Simulation summary

| Formula | Space group | Theory | Result |
|---|---|---|---|
| Sr4Re7O28Cl | P1 | r2SCAN, from the elastic constants | polycrystalline longitudinal sound velocity 2.34 km/s; S-wave velocity V_S of the polycrystalline aggregate 1.35 km/s; θ_D from the elastic constants C_ij 161 K |
| AlPt2Na | I4/mmm, no. 139 | r2SCAN meta-GGA | calculated density 12.22 g/cm^3; cohesive energy (E_coh) 4.59 eV/atom; DOS at E_F 0.196 per eV per atom |
| Sr8H8I5Br3 | P4mm, no. 99 | G0W0 with spin-orbit coupling | calculated energy gap 5.4 eV |
| aragonite-type LaBO3 | - | r2SCAN meta-GGA | calculated direct gap E_g^dir 5.29 eV |